According to DFT (r2SCAN), neutral V(Sc) in YSc2RhAl3Si2 (space group Amm2) (supercell size: 36 atoms, reference: pure elements) has a formation energy of 3.2 eV.
At the MACE-MPA-0 (machine-learned potential) level, neutral V(Ba) in BaIn2O4 (space group Fd-3m) (supercell size: 28 atoms, reference: pure elements) shows a formation energy of 7.1 eV.
At the DFT (PBEsol) level, neutral Sb(In) (site 3 of 3) in In3Al2AsSb4 (space group Imm2) (supercell size: 30 atoms, reference: pure elements) shows a formation energy of 1.5 eV.
At the MACE-MPA-0 (machine-learned potential) level, a neutral Rb vacancy (11-fold site) in Rb4CuSi2O7 (space group P-1) (28-atom cell, from the pure elements) shows a formation energy of 2.7 eV.
According to MACE-MPA-0+D3(BJ) (machine-learned potential), neutral Hf(Ti) in HfTiO4 (space group Pnc2) (supercell size: 24 atoms, reference: pure elements) has a formation energy of -1.5 eV.
At the DFT (LDA) level, a neutral O vacancy (next to 1 Bi and 2 Cu) in Cu2Bi5O12 (space group C2/m) (38-atom cell, from the pure elements) (remark: doubtful: it includes the strain energy of another functional's geometry) shows a formation energy of 0.0 eV.
At the DFT (PBEsol) level, neutral V(S) (site 2 of 3) in Pb8S5Se3 (space group P-1) (supercell size: 32 atoms, reference: pure elements) shows a formation energy of 2.0 eV.
According to PET-OMat-S (machine-learned potential), a neutral Ge vacancy (next to 1 Ge and 3 Si) in Ge4Si9C (space group Cm) (28-atom cell, from the pure elements) (remark: doubtful: a label or description may not fit the structure that was computed) has a formation energy of 2.4 eV.
At the hybrid DFT (HSE06) level, neutral V(Ag) (site 1 of 6) in Ag6Al5 (space group Cm) (in the aluminum-rich limit, using a cell of 33 atoms) (remark: doubtful: it includes the strain energy of another functional's geometry) shows a formation energy of 0.5 eV.
According to DFT (LDA), neutral V(In) (site 4 of 6) in In3NP2 (space group P3m1) (supercell size: 36 atoms, reference: pure elements) (remark: doubtful: it includes the strain energy of another functional's geometry) has a formation energy of 3.7 eV.
At the DFT (PBEsol) level, neutral Cu(In) in CuIn4AlO8 (space group F-43m) (supercell size: 28 atoms, reference: pure elements) shows a formation energy of 1.9 eV.
According to hybrid DFT (HSE06), neutral Ti(Ta) (next to 1 Ti and 7 W) in TiTa6W5 (space group Immm) (supercell size: 24 atoms, reference: pure elements) (remark: doubtful: it includes the strain energy of another functional's geometry) has a formation energy of 0.5 eV.
At the DFT (LDA) level, neutral Ag(Te) (next to 5 Ag and 1 Bi) in Ag3BiTe4 (space group C2/m) (supercell size: 24 atoms, reference: pure elements) (remark: doubtful: it includes the strain energy of another functional's geometry) shows a formation energy of 1.5 eV.
At the r2SCAN+rVV10 level, neutral V(In) in Ti4InGeC2 (space group P-6m2) (supercell size: 32 atoms, reference: pure elements) shows a formation energy of 2.7 eV.
According to AM05, neutral V(Zn) (site 2 of 3) in Au4Zn3In (space group P4/mmm) (supercell size: 32 atoms, reference: pure elements) (remark: doubtful: it includes the strain energy of another functional's geometry) has a formation energy of 0.7 eV.
According to DFT (PBEsol), neutral V(K) in K2TeBr4I2 (space group I4/m) (supercell size: 36 atoms, reference: pure elements) (remark: doubtful) has a formation energy of 4.1 eV.